Calculated properties

crystal  case  theory  remark  initial-state In 1s binding-energy shift (relative to its element's mean in the defect-free film) [eV]  initial-state In 1s binding-energy shift (relative to the same atom without the defect) [eV]
amorphous form of InGaZnO4  In atom (bonded to 5 O; 3.89 Å from the defect) at an O vacancy holding one H (charge +1; as H on metal; the missing O was bonded to 1 Ga and 3 Zn; nearest metals Zn at 1.8 Å, Zn at 1.9 Å, Zn at 2.6 Å, Ga at 3.0 Å and In at 3.4 Å)  DFT (r2SCAN)  not checked against measurements; a learned potential made the glass; without the cell's charged background, about 0.2 eV higher per unit of positive charge; with the core hole its sign may differ  0.34  0.03